DFT results

formula & symmetry & case & theory & remark & result \\
\hline
Rh3Co2 & Cmmm & - & PET-OMat-S (machine-learned potential) & - & shear modulus (Hill average) 103.9 GPa; Young's modulus (Hill average) 262.3 GPa; Poisson's ratio (Hill average) 0.262; longitudinal speed of sound in a polycrystal 5.439 km/s; transverse speed of sound in a polycrystal 3.088 km/s; elastic Debye temperature 434.7 K \\
CdSnBi2 & Fm-3m & at 1.5 GPa & MS-PBEl & - & volume 27.4 Å³/atom \\
PbGe₄Se₅ & No. 71 & - & LDA & doubtful: it includes the strain energy of another functional's geometry & formation energy -0.31 eV/atom \\
Y₂Co₅Sb₂ & No. 123 & - & LDA & - & net magnetic moment 0.42 μB/atom \\